* AsS2 [C2/m, monoclinic], under uniaxial strain of +1% in the [010] direction: evGW0@PBEsol calculated band gap 1.42 eV
* HfZrMoTe6 [P3m1, trigonal]: LDA calculated band gap 0.00 eV
* C12H12N2Te2 [P-1], at 1.5 GPa: LDA calculated band gap 1.14 eV
* As2SO2 [C2, monoclinic], +4.5% equibiaxial strain in (001), other strain components zero: LDA calculated band gap 2.39 eV
* Zr2FeIr2CoAl2 [P-4m2, tetragonal], +1.5% strain along the [001] axis, no transverse cell relaxation: HSE06 calculated band gap 0.00 eV
* C14H8N2Se3 [Pca2_1, orthorhombic], at p = 2 GPa: HSE06+D3 calculated band gap 1.90 eV
* Y2In4O9 [Cm, monoclinic], +2% isotropic strain within the (001) plane: SOGGA calculated band gap 1.30 eV
* Sc4PdPt2Ga [R-3m, rhombohedral]: vdW-DF3-opt1 calculated band gap 0.00 eV
* K4Ta3NbO12 [Im-3m, cubic], -2% isotropic strain within the (111) plane: HSE12 calculated band gap 3.75 eV
* RbPuCO5 [P6_3/mmc, hexagonal]: HISS calculated band gap 6.07 eV
* Mg2Ge2SbPAs2 [P1, triclinic], with the lattice vectors of Mg2Sn2SbPAs2: r2SCANh calculated band gap 0.95 eV
* Au3TaTe4 [P-42m, tetragonal], +2% isotropic strain within the (001) plane: r²SCAN calculated band gap 0.00 eV
* Nb3Ru3Ga2 [R3m]: PBEsol calculated band gap 0.00 eV
* magnesium sulfide [P3m1, trigonal]: HISS+SOC calculated band gap 5.07 eV
* yttrium pentaphosphide [P2_1/m, monoclinic]: M06-2X calculated band gap 2.76 eV
* Hg6Zn4Se2TeS7 [Pm, monoclinic]: B3LYP (remark: doubtful) calculated band gap 0.31 eV
* CdCr2TiO6 [R3]: mTASK calculated band gap 1.84 eV
* Sn3Ge2 [Imm2, orthorhombic], under uniaxial strain of -0.5% in the [001] direction: PBEsol calculated band gap 0.00 eV
* CoPtNi5 [R3m, rhombohedral]: PBEsol calculated band gap 0.00 eV
* tetragonal TiIr, shear strain of +3.6% between the [001] and [100] directions: HSE06 calculated band gap 0.00 eV; vs expt.: unstrained TiIr (phase not stated): band gap 0 eV (a metal, no gap)
* GaBN2 [P-6m2, hexagonal]: rev-vdW-DF2 calculated band gap 1.28 eV
* Cs2PbO2 [P-1, triclinic]: HSE06 calculated band gap 2.70 eV
* Pt7Cu [Fm-3m, cubic]: M06-SX calculated band gap 0.00 eV
* FeCo3Pt3 [Cm, monoclinic], with the lattice vectors of FeCo3Ni3: HISS calculated band gap 0.00 eV
* AsOF [Cc, monoclinic], +3% isotropic strain within the (100) plane: HSE06+D3 calculated band gap 5.56 eV
* In2B2PAs3 [Cm, monoclinic], -0.75% isotropic strain within the (010) plane: HSE03 calculated band gap 0.28 eV
* CoAl2 [Fddd, orthorhombic], with the lattice vectors of CoCd2: PBEsol+DMFT calculated band gap 0.00 eV
* Ge4SeTe3 [Cm]: evGW0@r2SCAN calculated band gap 0.57 eV
* arsenic pentachloride [P2_1/c, monoclinic]: evGW@r2SCAN calculated band gap 4.47 eV
* MgV2O4 [Cmcm, orthorhombic], collinear AFM, moments changing sign from one (010) plane to the next: HSE12s (remark: doubtful) calculated band gap 3.26 eV
* Na2TeF6 [P312, trigonal]: DSH calculated band gap 7.70 eV
* Sb2AsTe [C2/m, monoclinic], shear strain of +1.5% between the [010] and [100] directions: HISS calculated band gap 0.00 eV